First-principles data

## V2WO8 in Cm, O vacancy, site 2a at 0.0 0 0.62
HSE results
remark: further charges may be stable
E(+2/+1) - E_VBM: 1.95 eV
E_CBM - E(+2/+1): 0.72 eV